{"formula": "Ba2RhPdBi4", "sg": "Amm2, #38", "xc": "r²SCAN+rVV10", "Bi 6s electron count per atom (filled states)": 1.8, "DOS-weighted average of E − E_F over occupied Bi 6s states [eV]": -11.05, "Bi 6p electron count per atom (filled states)": 3.7, "DOS-weighted average of E − E_F over occupied Bi 6p states [eV]": -2.74}
{"formula": "C6H10Cu4I4N8S2", "sg": "P-1, #2", "xc": "r²SCAN+rVV10", "H 1s electron count per atom (filled states)": 0.6, "occupied H 1s band center relative to the valence band maximum [eV]": -6.94, "S 3p electron count per atom (filled states)": 3.8, "occupied S 3p band center relative to the valence band maximum [eV]": -4.33, "I 5p electron count per atom (filled states)": 5.5, "occupied I 5p band center relative to the valence band maximum [eV]": -2.81}
{"formula": "Ba3ErRu2O9", "sg": "P63/mmc", "xc": "r²SCAN", "O 2p electron count per atom (filled states)": 5.0, "occupied O 2p band center relative to the valence band maximum [eV]": -3.40}
{"formula": "2H-LaBr2", "sg": "P63/mmc", "xc": "r²SCAN+rVV10", "La 5d electron count per atom (filled states)": 1.9, "La 4f electron count per atom (filled states)": 0.2, "occupied La 4f band center relative to the valence band maximum [eV]": -2.52, "Br 4p electron count per atom (filled states)": 5.3, "occupied Br 4p band center relative to the valence band maximum [eV]": -4.48}
{"formula": "Sc3Bi2As", "sg": "Fddd, #70", "xc": "r²SCAN+rVV10", "Sc 3d electron count per atom (filled states)": 1.8, "DOS-weighted average of E − E_F over occupied Sc 3d states [eV]": -2.26, "Bi 6s electron count per atom (filled states)": 1.7, "DOS-weighted average of E − E_F over occupied Bi 6s states [eV]": -10.97, "Bi 6p electron count per atom (filled states)": 3.9, "DOS-weighted average of E − E_F over occupied Bi 6p states [eV]": -2.46}
{"formula": "InTi3N2", "sg": "P63/mmc", "xc": "r²SCAN", "N 2p electron count per atom (filled states)": 4.2, "DOS-weighted average of E − E_F over occupied N 2p states [eV]": -5.68}
{"formula": "Na2BiInSe4", "sg": "P2/m", "xc": "r²SCAN+rVV10", "Bi 6s electron count per atom (filled states)": 2.0, "occupied Bi 6s band center relative to the valence band maximum [eV]": -9.82, "Bi 6p electron count per atom (filled states)": 2.2, "In 5s electron count per atom (filled states)": 1.0, "occupied In 5s band center relative to the valence band maximum [eV]": -5.65, "In 5p electron count per atom (filled states)": 1.6}
{"formula": "CmPt2", "sg": "Fd-3m, #227", "xc": "r²SCAN", "Cm 6d orbital occupancy per atom": 2.2, "centroid of the occupied Cm 6d PDOS (E_F = 0) [eV]": -3.44, "Cm 5f orbital occupancy per atom": 7.1, "centroid of the occupied Cm 5f PDOS (E_F = 0) [eV]": -3.69, "Pt 5d electron count per atom (filled states)": 8.9, "DOS-weighted average of E − E_F over occupied Pt 5d states [eV]": -3.60}